When PSe (C2/m, monoclinic) is calculated with r2SCAN+rVV10, the electrons per atom (filled shells, P 3p) is 3.1, the electrons per atom (filled shells, Se 4p) is 4.2 and the band centre from the valence band top (filled shells, Se 4p) is -3.30 eV.
When C$_2$La$_2$Mo (Pnma, orthorhombic) is calculated with r²SCAN, the formation energy is -0.23 eV per atom.
We ran r²SCAN on Al$_5$PdRh$_4$ (P4/mmm, tetragonal) and found that its states at the Fermi level is 0.23 per eV per atom.
We ran r²SCAN on Ga$_2$Pt$_9$Sn (P4/mmm, tetragonal) and found that its permittivity at 633 nm (ε1) is 9.7 and its permittivity at 633 nm (ε2) is 50.
We ran r²SCAN on ZrNbPd (P4/nmm) and found that its width of hyperbolic range is 0.00 eV and its mean interband ε2 from 800 to 2500 nm is 44.
When Fe$_2$S$_4$V (Cm, monoclinic) is calculated with r2SCAN shifted to the HSE06 gap, the refractive index at long wavelengths is 4.10, the electronic permittivity is 16.8, the refractive index at 589 nm is 3.76, the birefringence at long wavelengths is 0.519, the birefringence at 589 nm is 1.286 and the onset of direct absorption at 1 per μm is 1.02 eV.
When Ca$_2$MgO$_6$Sb (P2$_1$/c, monoclinic) is calculated with r²SCAN, the bulk modulus is 133 GPa.
We ran r2SCAN+rVV10 on Br$_6$PbRbTb (P-31c, trigonal) (remark: 4f levels left out) and found that its energy above hull is 35 meV/atom and its density is 4.45 g/cm³.
When Na3Mg2NpS6 (C2/m) is calculated with r²SCAN, the volume is 20.6 Å³ per atom.
When CsF$_6$IrK (P312, trigonal) is calculated with r²SCAN, the volume is 22.4 Å³ per atom.
We ran r²SCAN on Y7NiS5 (Cmcm) and found that its states at the Fermi level is 0.47 per eV per atom.
When Fe5Co (P-1) is calculated with r²SCAN, the magnetisation is 2.52 T and the spin polarisation at Fermi level is -53 %.
When BiNb$_6$S$_8$ (P-3, trigonal) is calculated with r²SCAN, the computed band gap with spin-orbit coupling is 0.00 eV.
When CsScSeTe$_2$Zn (Cmcm, orthorhombic) is calculated with r2SCAN+rVV10, the mean Bader basin volume (Cs) is 37.0 Å³, the mean Bader basin volume (Zn) is 14.9 Å³, the mean Bader basin volume (Sc) is 11.6 Å³, the mean Bader basin volume (Te) is 44.7 Å³ and the mean Bader basin volume (Se) is 33.0 Å³.
We ran r²SCAN on Mg3Pd7P4 (C2/m) and found that its states at the Fermi level is 0.42 per eV per atom.
We ran r²SCAN on Al$_3$Ca$_2$Pd$_2$ (C2/m, monoclinic) (remark: metallic, and in good metals electrons carry most of the heat) and found that its bulk over shear modulus is 1.76, its longitudinal sound speed is 5.29 km/s, its transverse sound speed is 3.01 km/s, its mean sound speed is 3.34 km/s, its Debye temperature is 364 K and its minimum lattice thermal conductivity is 0.84 W/(m K).
We ran r²SCAN on GaIrY$_2$ (P2$_1$/m, monoclinic) and found that its elastic constant (C11) is 114 GPa, its elastic constant (C12) is 84.9 GPa, its elastic constant (C13) is 67.3 GPa, its elastic constant (C22) is 120 GPa, its elastic constant (C23) is 85.5 GPa and its elastic constant (C33) is 94.8 GPa.
When RbPdF3 (Pm-3m) is calculated with r²SCAN, the elastic constant (C11) is 153 GPa, the elastic constant (C12) is 36.0 GPa and the elastic constant (C44) is 18.8 GPa.
When Ba$_3$O$_7$U$_2$ (C2, monoclinic) is calculated with HSE06, the computed least direct gap is 1.65 eV.
When Br$_6$INp (C2/m, monoclinic) is calculated with r2SCAN+rVV10, the volume is 39.2 Å³ per atom.
When V6Cr5Ni (Immm) is calculated with r²SCAN, the nearest neighbours (V–Cr) is 2.52 Å and the nearest neighbours (V–Ni) is 2.54 Å.
When BiHRh$_3$ (Pm-3m, cubic) is calculated with r²SCAN, the absorption of a small sphere in water (400 to 700 nm) is 8.2 μm²/μm³ and the absorption of a small sphere in water (700 to 1350 nm) is 1.8 μm²/μm³.
When BaAu2GeTe2Se2 (C2) is calculated with HSE06, the computed least direct gap is 0.83 eV, the computed band gap with spin-orbit coupling is 0.80 eV and the computed least direct gap with spin-orbit coupling is 0.82 eV.
When Co$_2$Ir$_2$Rh (P-3m1, trigonal) is calculated with r²SCAN, the states at Fermi level with spin-orbit coupling is 0.97 per eV per atom and the cohesive energy with spin-orbit coupling is 5.44 eV/atom.
When Mn$_5$Rh (Cmmm, orthorhombic) is calculated with r²SCAN, the formation energy is -0.20 eV per atom.
We ran r2SCAN+rVV10 on K2Pt(SH)6 (P-3) and found that its electrons per atom (filled shells, K 3p) is 6.0, its band centre from the valence band top (filled shells, K 3p) is -12.86 eV, its electrons per atom (filled shells, Pt 5d) is 8.2, its band centre from the valence band top (filled shells, Pt 5d) is -3.51 eV, its electrons per atom (filled shells, H 1s) is 0.5 and its band centre from the valence band top (filled shells, H 1s) is -4.71 eV.
We ran r²SCAN on CeMgPt (P-62m) and found that its states at the Fermi level per eV per atom of its element (Ce 5d) is 1.25, its states at the Fermi level per eV per atom of its element (Ce 4f) is 1.33 and its states at the Fermi level per eV per atom of its element (Pt 5d) is 0.14.
When ZnAu2GeTe4 (I-42m) is calculated with r2SCAN+rVV10, the mean Bader basin volume (Zn) is 17.7 Å³, the mean Bader basin volume (Au) is 28.6 Å³, the mean Bader basin volume (Ge) is 21.7 Å³ and the mean Bader basin volume (Te) is 35.0 Å³.
We ran r²SCAN on AlB$_3$Ni$_6$ (Cmc2$_1$, orthorhombic) and found that its field gradient Vzz (Al) is 3.03 ×10²¹ V/m², its field gradient's asymmetry (Al) is 0.53, its quadrupole coupling size (Al) is 10.8 MHz and its highest NQR line (Al) is 3.08 MHz.
When Ca$_6$CuPd$_3$ (P2$_1$/m, monoclinic) is calculated with r²SCAN, the volume is 27.3 Å³ per atom.
When Ba2InF7 (P21/c) is calculated with r²SCAN, the mean Bader charge (Ba) is 1.74 e, the mean Bader charge (In) is 2.19 e and the mean Bader charge (F) is -0.81 e.
We ran r2SCAN+U+rVV10 on FeI$_6$Mn (C2/m, monoclinic) and found that its sizes of spin moments (with spin-orbit coupling, Mn) is 4.39 μB, its sizes of spin moments (with spin-orbit coupling, Fe) is 3.84 μB and its sizes of spin moments (with spin-orbit coupling, I) is 0.12 μB.